DFT results

Within PBE, ScGaO3 (Cm, #8) (biaxially strained by -2.4% in the (010) plane) (remark: doubtful) is found to have a hole mass (harmonic mean over directions) of 2.262 m_e.

Sc3AlN4 (P-43m, #215) was studied in WC, where its hole mass (harmonic mean over directions) equals 1.911 m_e.

Within LDA, Ca2HfZrO6 (P4/mmm, #123) (remark: doubtful) is found to have a hole mass (harmonic mean over directions) of 1.232 m_e.

Bi4Ti3O12 (C2/m) (+1.6% biaxial strain in the (001) plane, other dimensions held) was studied in LDA, where its hole mass (harmonic mean over directions) equals 1.721 m_e.

TiSiO4 (titanium orthosilicate) (Cmmm, #65) was studied in SCAN, where its hole mass (harmonic mean over directions) equals 1.712 m_e.

Ag2TaNbO6 (R3) was studied in PBE, where its hole mass (harmonic mean over directions) equals 1.826 m_e.

RbHg2BO3F2 (R32, #155) was studied in RPBE+D3 (remark: doubtful), where its hole mass (harmonic mean over directions) equals 2.238 m_e.

Within LAK, MgZnCl4 (P-4m2) (-2% uniaxial strain along [110]) (remark: doubtful) is found to have a hole mass (harmonic mean over directions) of 1.840 m_e.